Relaxed structures from a DFT study of Pb on Ge's site at the 30° Shockley partial in Ge (Fd-3m)

They can include metastable forms and reference structures, such as a clean host or a free molecule. Learned potentials proposed many of the starting structures, and made any amorphous part.

The defect in the dipole's cell (Ge575Pb), relaxed in r2SCAN:
576
Lattice="21.4749 -19.7064 0.976 20.3655 19.7064 -0.8394 0 0 16.0607" pbc="T T T"
Ge 12.515 9.422 -0.337
Ge 28.76 10.281 -0.297
Ge 17.224 6.144 -0.163
Ge 26.495 6.959 -0.186
Ge 26.471 9.412 -0.199
Ge 14.855 10.232 -0.215
Ge 14.883 12.701 -0.192
Ge 21.923 2.858 -0.06
Ge 17.276 3.686 -0.094
Ge 24.219 3.685 -0.092
Ge 24.186 6.139 -0.137
Ge 19.546 6.958 -0.134
Ge 19.526 9.416 -0.149
Ge 21.846 10.233 -0.145
Ge 21.853 12.692 -0.115
Ge 17.222 13.514 -0.124
Ge 24.168 13.514 -0.143
Ge 24.205 15.971 -0.076
Ge 17.284 15.975 -0.046
Ge 19.623 16.807 -0.022
Ge 19.741 -0.419 0.086
Ge 15.198 0.405 0.072
Ge 22.038 0.403 0.062
Ge 12.934 -0.428 0.152
Ge 12.97 -2.898 0.285
Ge 26.889 -2.866 0.269
Ge 29.329 -6.95 0.425
Ge 10.747 -6.297 0.457
Ge 31.665 -6.093 0.527
Ge 10.74 -3.892 0.457
Ge 31.671 -3.597 0.466
Ge 8.404 -7.001 0.576
Ge 6.141 -2.892 0.701
Ge 34.049 -2.853 0.875
Ge 6.203 -0.407 0.878
Ge 3.947 0.43 0.977
Ge 41.297 -0.427 1.11
Ge 39.014 0.415 1.17
Ge 4.235 2.888 1.203
Ge 34.277 -0.413 1.346
Ge 6.604 3.689 1.282
Ge 6.649 6.156 1.369
Ge 34.613 3.76 1.464
Ge 34.585 6.204 1.532
Ge 32.348 2.92 1.574
Ge 8.998 6.941 1.58
Ge 29.941 7.057 1.645
Ge 11.347 10.268 1.641
Ge 13.712 6.137 1.747
Ge 29.93 9.487 1.673
Ge 9.599 -0.651 1.793
Ge 11.434 2.811 1.753
Ge 13.754 3.671 1.832
Ge 27.666 6.15 1.813
Ge 16.041 6.957 1.829
Ge 16.031 9.421 1.808
Ge 25.314 10.228 1.819
Ge 25.314 12.678 1.844
Ge 18.454 2.862 1.938
Ge 25.382 2.863 1.911
Ge 20.765 3.68 1.942
Ge 27.67 3.689 1.852
Ge 20.711 6.136 1.883
Ge 23.024 6.954 1.872
Ge 23.003 9.409 1.859
Ge 18.36 10.235 1.856
Ge 18.376 12.697 1.887
Ge 20.703 13.516 1.903
Ge 30.089 -0.399 2.02
Ge 25.543 0.406 2.018
Ge 20.755 15.975 1.978
Ge 23.077 16.806 1.957
Ge 16.285 -0.419 2.134
Ge 23.245 -0.422 2.059
Ge 11.748 0.384 2.133
Ge 18.584 0.408 2.091
Ge 18.77 -16.819 2.191
Ge 21.091 -15.988 2.172
Ge 21.139 -13.529 2.246
Ge 21.064 -3.693 2.208
Ge 16.421 -2.874 2.224
Ge 23.376 -2.876 2.213
Ge 16.527 -12.689 2.304
Ge 23.465 -12.709 2.263
Ge 16.528 -10.236 2.33
Ge 23.48 -10.248 2.295
Ge 18.838 -9.42 2.29
Ge 25.81 -9.435 2.343
Ge 18.812 -6.965 2.278
Ge 25.797 -6.972 2.323
Ge 14.174 -6.16 2.345
Ge 21.125 -6.149 2.267
Ge 14.128 -3.707 2.29
Ge 28.082 -3.686 2.321
Ge 32.256 0.613 2.347
Ge 28.126 -6.151 2.405
Ge 9.582 -3.008 2.432
Ge 30.405 -2.826 2.4
Ge 30.493 -10.28 2.51
Ge 11.897 -9.454 2.454
Ge 11.882 -7.015 2.477
Ge 32.844 -6.952 2.571
Ge 7.253 -6.211 2.611
Ge 7.276 -3.774 2.655
Ge 35.196 -6.174 2.782
Ge 7.579 0.377 2.801
Ge 35.245 -3.711 2.867
Ge 37.612 -2.9 2.946
Ge 2.832 -0.427 2.977
Ge 0.549 0.415 3.038
Ge 37.901 -0.442 3.172
Ge 35.643 0.387 3.271
Ge 7.802 2.825 3.271
Ge 35.7 2.874 3.446
Ge 10.177 6.081 3.624
Ge 33.463 7.058 3.565
Ge 10.173 3.585 3.686
Pb 31.093 3.92 3.678
Ge 31.095 6.516 3.692
Ge 12.511 6.938 3.726
Ge 12.516 9.423 3.68
Ge 28.787 10.245 3.733
Ge 26.501 6.97 3.823
Ge 26.478 9.421 3.816
Ge 14.854 10.237 3.803
Ge 14.876 12.708 3.832
Ge 28.708 2.811 3.883
Ge 14.948 2.854 3.884
Ge 17.269 3.678 3.924
Ge 24.245 3.682 3.934
Ge 17.218 6.138 3.854
Ge 24.196 6.137 3.878
Ge 19.54 6.955 3.882
Ge 19.526 9.414 3.865
Ge 21.846 10.233 3.87
Ge 21.861 12.693 3.898
Ge 17.215 13.515 3.899
Ge 24.179 13.514 3.87
Ge 24.226 15.973 3.934
Ge 28.871 0.367 4.001
Ge 21.943 2.862 3.961
Ge 17.27 15.976 3.981
Ge 19.608 16.806 4.001
Ge 26.61 -0.451 4.081
Ge 19.793 -0.412 4.089
Ge 15.073 0.402 4.122
Ge 22.091 0.407 4.066
Ge 22.225 -16.819 4.171
Ge 17.636 -15.986 4.226
Ge 24.563 -15.987 4.195
Ge 17.597 -3.688 4.232
Ge 24.545 -3.714 4.246
Ge 19.898 -2.867 4.205
Ge 12.766 -0.454 4.232
Ge 17.67 -13.528 4.292
Ge 24.62 -13.526 4.274
Ge 19.985 -12.706 4.264
Ge 26.96 -12.715 4.341
Ge 19.991 -10.248 4.295
Ge 15.387 -9.396 4.348
Ge 22.31 -9.433 4.3
Ge 15.355 -6.953 4.341
Ge 22.286 -6.977 4.285
Ge 24.606 -6.168 4.314
Ge 17.659 -6.139 4.287
Ge 12.971 -2.901 4.308
Ge 26.856 -2.891 4.288
Ge 13.094 -10.227 4.43
Ge 26.986 -10.246 4.366
Ge 29.334 -6.951 4.44
Ge 29.325 -9.434 4.489
Ge 10.7 -6.17 4.484
Ge 31.673 -6.098 4.538
Ge 10.683 -3.707 4.49
Ge 31.688 -3.606 4.475
Ge 8.405 -7.015 4.6
Ge 6.184 -2.922 4.707
Ge 6.401 -0.456 4.823
Ge 34.084 -2.875 4.874
Ge 4.099 0.408 4.94
Ge 32.323 0.607 4.936
Ge 41.231 -0.428 5.172
Ge 38.946 0.412 5.246
Ge 4.258 2.877 5.206
Ge 34.462 -0.449 5.252
Ge 6.618 3.68 5.276
Ge 6.658 6.15 5.372
Ge 34.619 3.767 5.495
Ge 34.589 6.208 5.55
Ge 9.003 6.939 5.59
Ge 32.372 2.907 5.734
Ge 11.346 10.27 5.657
Ge 11.403 2.794 5.783
Ge 13.701 6.124 5.767
Ge 27.658 6.156 5.824
Ge 16.034 6.949 5.845
Ge 29.938 7.064 5.767
Ge 16.029 9.414 5.821
Ge 29.931 9.492 5.758
Ge 25.312 10.225 5.836
Ge 30.258 -0.378 5.925
Ge 13.736 3.653 5.852
Ge 27.657 3.697 5.895
Ge 20.714 6.136 5.896
Ge 23.026 6.953 5.884
Ge 23.002 9.407 5.873
Ge 18.359 10.229 5.87
Ge 18.382 12.691 5.899
Ge 25.308 12.674 5.866
Ge 20.708 13.514 5.914
Ge 18.459 2.862 5.951
Ge 25.375 2.864 5.971
Ge 20.768 3.68 5.957
Ge 20.763 15.974 5.985
Ge 23.088 16.808 5.963
Ge 16.323 -0.42 6.099
Ge 23.217 -0.423 6.111
Ge 18.613 0.409 6.074
Ge 25.506 0.406 6.086
Ge 18.762 -16.82 6.216
Ge 21.085 -15.986 6.194
Ge 21.061 -3.694 6.228
Ge 16.426 -2.875 6.232
Ge 23.371 -2.878 6.233
Ge 21.135 -13.527 6.265
Ge 16.53 -12.687 6.314
Ge 23.461 -12.704 6.282
Ge 16.528 -10.235 6.346
Ge 23.48 -10.243 6.312
Ge 18.839 -9.42 6.31
Ge 18.81 -6.965 6.299
Ge 25.803 -6.964 6.338
Ge 21.122 -6.15 6.287
Ge 14.135 -3.71 6.313
Ge 28.097 -3.67 6.331
Ge 11.574 0.358 6.256
Ge 11.898 -9.456 6.444
Ge 25.812 -9.429 6.362
Ge 11.887 -7.02 6.443
Ge 14.18 -6.163 6.354
Ge 28.136 -6.14 6.416
Ge 30.432 -2.812 6.399
Ge 30.494 -10.281 6.525
Ge 32.838 -6.95 6.592
Ge 7.246 -6.217 6.633
Ge 9.549 -2.997 6.582
Ge 7.253 -3.782 6.703
Ge 35.185 -6.165 6.811
Ge 35.228 -3.696 6.907
Ge 2.902 -0.424 6.934
Ge 7.392 0.415 6.926
Ge 37.589 -2.89 6.974
Ge 0.617 0.416 7.008
Ge 37.748 -0.42 7.24
Ge 9.529 -0.645 7.257
Ge 7.766 2.848 7.304
Ge 35.447 0.446 7.353
Ge 35.694 2.913 7.483
Ge 10.168 6.086 7.643
Ge 33.435 7.013 7.581
Ge 10.154 3.592 7.707
Ge 31.155 3.691 7.724
Ge 31.144 6.16 7.695
Ge 12.506 6.939 7.742
Ge 12.515 9.422 7.693
Ge 26.493 6.961 7.84
Ge 26.47 9.413 7.834
Ge 14.855 10.233 7.816
Ge 28.76 10.28 7.764
Ge 14.883 12.702 7.841
Ge 14.962 2.854 7.896
Ge 28.863 2.885 7.876
Ge 17.276 3.685 7.937
Ge 17.224 6.143 7.869
Ge 24.185 6.138 7.896
Ge 19.546 6.957 7.897
Ge 19.527 9.415 7.882
Ge 21.846 10.233 7.886
Ge 21.854 12.691 7.916
Ge 17.222 13.515 7.906
Ge 24.169 13.513 7.888
Ge 29.068 0.438 7.951
Ge 21.923 2.857 7.985
Ge 24.219 3.684 7.964
Ge 17.284 15.976 7.985
Ge 24.206 15.971 7.954
Ge 19.623 16.807 8.008
Ge 19.741 -0.419 8.118
Ge 26.76 -0.416 8.062
Ge 15.198 0.405 8.103
Ge 22.038 0.401 8.096
Ge 22.241 -16.818 8.178
Ge 24.578 -15.989 8.199
Ge 19.886 -2.873 8.223
Ge 12.934 -0.428 8.184
Ge 17.644 -15.983 8.255
Ge 17.666 -13.524 8.31
Ge 24.628 -13.528 8.282
Ge 19.984 -12.703 8.282
Ge 19.996 -10.244 8.312
Ge 22.316 -9.425 8.316
Ge 22.298 -6.966 8.3
Ge 24.62 -6.151 8.328
Ge 17.639 -6.15 8.305
Ge 17.584 -3.694 8.25
Ge 24.565 -3.691 8.259
Ge 12.969 -2.898 8.317
Ge 26.887 -2.867 8.299
Ge 26.968 -12.722 8.351
Ge 26.988 -10.251 8.379
Ge 13.05 -10.245 8.447
Ge 15.362 -9.428 8.365
Ge 15.333 -6.977 8.359
Ge 29.325 -9.434 8.503
Ge 29.329 -6.95 8.457
Ge 10.746 -6.297 8.491
Ge 10.74 -3.892 8.49
Ge 31.667 -3.596 8.496
Ge 8.404 -7.002 8.623
Ge 31.664 -6.092 8.558
Ge 6.141 -2.892 8.732
Ge 34.04 -2.833 8.907
Ge 6.204 -0.407 8.908
Ge 3.949 0.43 9.007
Ge 41.299 -0.427 9.141
Ge 39.016 0.416 9.202
Ge 4.239 2.888 9.232
Ge 6.606 3.689 9.311
Ge 34.265 -0.383 9.376
Ge 6.65 6.156 9.399
Ge 34.569 3.766 9.522
Ge 34.587 6.205 9.568
Ge 8.999 6.941 9.61
Ge 29.956 7.013 9.699
Ge 29.941 9.454 9.724
Ge 11.348 10.27 9.671
Ge 9.599 -0.651 9.824
Ge 11.433 2.811 9.783
Ge 32.261 3.001 9.767
Ge 13.712 6.137 9.777
Ge 27.666 6.153 9.836
Ge 16.031 9.42 9.837
Ge 13.752 3.671 9.861
Ge 27.707 3.698 9.893
Ge 20.711 6.136 9.915
Ge 16.041 6.957 9.859
Ge 23.025 6.955 9.905
Ge 23.001 9.409 9.891
Ge 18.359 10.236 9.885
Ge 25.312 10.227 9.851
Ge 18.376 12.697 9.917
Ge 25.313 12.678 9.876
Ge 20.702 13.517 9.933
Ge 30.091 -0.393 10.049
Ge 18.449 2.86 9.972
Ge 25.413 2.864 9.959
Ge 20.759 3.679 9.979
Ge 20.755 15.975 10.008
Ge 23.077 16.807 9.987
Ge 23.25 -0.419 10.092
Ge 18.583 0.406 10.123
Ge 25.55 0.408 10.05
Ge 18.786 -16.818 10.23
Ge 21.104 -15.986 10.206
Ge 21.067 -3.691 10.24
Ge 23.379 -2.873 10.245
Ge 16.284 -0.421 10.165
Ge 11.748 0.385 10.163
Ge 21.143 -13.527 10.277
Ge 16.529 -12.688 10.335
Ge 23.468 -12.707 10.294
Ge 23.483 -10.246 10.326
Ge 18.837 -9.42 10.322
Ge 18.813 -6.965 10.309
Ge 21.125 -6.147 10.299
Ge 14.127 -3.711 10.322
Ge 16.42 -2.877 10.256
Ge 16.526 -10.238 10.361
Ge 25.812 -9.432 10.375
Ge 25.799 -6.968 10.354
Ge 14.172 -6.165 10.376
Ge 28.128 -6.146 10.436
Ge 28.085 -3.68 10.351
Ge 30.406 -2.821 10.429
Ge 32.242 0.641 10.387
Ge 30.494 -10.279 10.541
Ge 11.895 -9.459 10.486
Ge 11.881 -7.02 10.51
Ge 9.581 -3.007 10.464
Ge 32.844 -6.95 10.602
Ge 7.25 -6.205 10.648
Ge 7.274 -3.769 10.689
Ge 35.193 -6.165 10.812
Ge 7.579 0.379 10.832
Ge 35.24 -3.697 10.897
Ge 37.61 -2.896 10.976
Ge 2.835 -0.427 11.008
Ge 0.552 0.416 11.069
Ge 37.898 -0.438 11.202
Ge 35.641 0.401 11.3
Ge 7.803 2.826 11.301
Ge 35.706 2.887 11.475
Ge 33.431 7.011 11.595
Ge 10.173 3.585 11.716
Ge 31.097 3.893 11.719
Ge 10.177 6.082 11.655
Ge 31.091 6.298 11.721
Ge 12.516 9.423 11.71
Ge 12.511 6.939 11.756
Ge 26.478 9.417 11.846
Ge 14.854 10.238 11.832
Ge 28.787 10.238 11.763
Ge 14.943 2.853 11.914
Ge 28.869 2.892 11.9
Ge 17.216 6.138 11.885
Ge 24.199 6.138 11.908
Ge 19.539 6.955 11.913
Ge 26.505 6.966 11.854
Ge 19.524 9.414 11.896
Ge 21.844 10.235 11.9
Ge 14.876 12.71 11.858
Ge 21.859 12.694 11.928
Ge 17.215 13.517 11.928
Ge 24.177 13.515 11.9
Ge 28.906 0.42 12.03
Ge 21.946 2.861 11.992
Ge 17.262 3.678 11.954
Ge 24.25 3.682 11.965
Ge 17.27 15.978 12.009
Ge 24.226 15.974 11.964
Ge 19.608 16.806 12.03
Ge 19.792 -0.415 12.12
Ge 26.64 -0.414 12.111
Ge 22.09 0.406 12.097
Ge 22.237 -16.818 12.201
Ge 24.571 -15.985 12.225
Ge 19.895 -2.871 12.236
Ge 15.071 0.401 12.152
Ge 17.644 -15.98 12.254
Ge 17.676 -13.523 12.322
Ge 24.623 -13.524 12.304
Ge 19.991 -12.702 12.294
Ge 19.995 -10.243 12.326
Ge 22.315 -9.426 12.33
Ge 22.293 -6.968 12.316
Ge 24.615 -6.154 12.345
Ge 17.65 -6.15 12.318
Ge 17.593 -3.696 12.263
Ge 24.56 -3.696 12.277
Ge 12.97 -2.903 12.339
Ge 26.875 -2.862 12.318
Ge 12.764 -0.456 12.262
Ge 26.963 -12.713 12.371
Ge 26.988 -10.243 12.397
Ge 15.367 -9.422 12.379
Ge 15.345 -6.973 12.371
Ge 13.068 -10.264 12.461
Ge 29.327 -9.431 12.519
Ge 29.335 -6.948 12.47
Ge 10.698 -6.172 12.514
Ge 10.682 -3.709 12.521
Ge 31.688 -3.601 12.505
Ge 8.405 -7.019 12.631
Ge 31.675 -6.095 12.568
Ge 6.181 -2.915 12.737
Ge 34.079 -2.856 12.905
Ge 6.4 -0.451 12.854
Ge 4.099 0.411 12.971
Ge 32.314 0.634 12.951
Ge 41.232 -0.428 13.201
Ge 4.26 2.879 13.238
Ge 34.453 -0.422 13.283
Ge 38.947 0.413 13.274
Ge 6.62 3.68 13.308
Ge 6.659 6.151 13.403
Ge 34.592 3.774 13.503
Ge 32.293 2.991 13.605
Ge 34.596 6.211 13.575
Ge 9.004 6.94 13.62
Ge 11.347 10.271 13.687
Ge 11.402 2.794 13.814
Ge 13.701 6.124 13.797
Ge 29.953 7.019 13.772
Ge 29.941 9.458 13.768
Ge 13.734 3.653 13.883
Ge 27.703 3.702 13.906
Ge 20.713 6.137 13.925
Ge 27.661 6.157 13.86
Ge 16.033 6.949 13.875
Ge 23.026 6.955 13.913
Ge 16.028 9.414 13.85
Ge 23 9.408 13.902
Ge 18.358 10.23 13.9
Ge 25.311 10.223 13.865
Ge 18.381 12.691 13.928
Ge 25.307 12.674 13.896
Ge 20.707 13.515 13.945
Ge 30.268 -0.367 13.957
Ge 18.454 2.862 13.978
Ge 25.409 2.866 13.983
Ge 20.762 3.681 13.981
Ge 20.763 15.974 14.015
Ge 23.087 16.808 13.993
Ge 16.322 -0.422 14.129
Ge 23.222 -0.419 14.14
Ge 18.61 0.408 14.103
Ge 25.513 0.411 14.115
Ge 18.774 -16.819 14.237
Ge 21.094 -15.984 14.22
Ge 21.138 -13.525 14.295
Ge 16.535 -12.684 14.343
Ge 23.464 -12.701 14.312
Ge 23.483 -10.24 14.341
Ge 18.839 -9.418 14.339
Ge 18.811 -6.965 14.329
Ge 21.123 -6.148 14.317
Ge 14.134 -3.714 14.342
Ge 21.064 -3.692 14.257
Ge 16.424 -2.878 14.261
Ge 23.375 -2.874 14.263
Ge 11.573 0.358 14.286
Ge 16.528 -10.234 14.376
Ge 25.814 -9.425 14.391
Ge 25.807 -6.959 14.368
Ge 14.178 -6.168 14.384
Ge 28.139 -6.133 14.446
Ge 28.103 -3.661 14.361
Ge 30.438 -2.803 14.43
Ge 11.896 -9.463 14.472
Ge 11.885 -7.026 14.472
Ge 30.495 -10.281 14.555
Ge 32.839 -6.95 14.622
Ge 9.548 -2.996 14.611
Ge 7.242 -6.211 14.656
Ge 7.251 -3.777 14.73
Ge 35.186 -6.165 14.836
Ge 35.231 -3.697 14.928
Ge 37.59 -2.89 15.003
Ge 2.902 -0.424 14.964
Ge 0.616 0.416 15.038
Ge 7.392 0.416 14.957
Ge 9.528 -0.644 15.287
Ge 37.747 -0.421 15.267
Ge 7.766 2.848 15.336
Ge 35.447 0.444 15.386
Ge 35.695 2.911 15.481
Ge 33.436 7.013 15.605
Ge 10.154 3.592 15.739
Ge 31.157 3.692 15.68
Ge 10.168 6.086 15.674
Ge 31.145 6.161 15.729
Ge 12.506 6.939 15.773
Ge 14.962 2.854 15.926
Ge 28.868 2.887 15.911
Ge 29.072 0.44 15.982
Ge 26.762 -0.413 16.094
Ge 22.24 -16.818 16.209
Ge 24.577 -15.988 16.23
Ge 17.643 -15.984 16.262
Ge 17.667 -13.524 16.339
Ge 24.628 -13.527 16.313
Ge 19.984 -12.703 16.311
Ge 19.997 -10.244 16.341
Ge 22.316 -9.425 16.346
Ge 22.298 -6.966 16.33
Ge 17.639 -6.149 16.334
Ge 17.584 -3.694 16.279
Ge 24.566 -3.69 16.289
Ge 19.886 -2.873 16.252
Ge 26.968 -12.722 16.381
Ge 26.988 -10.251 16.409
Ge 15.362 -9.428 16.395
Ge 15.334 -6.977 16.389
Ge 24.621 -6.15 16.358
Ge 13.051 -10.245 16.477
Ge 29.325 -9.434 16.532
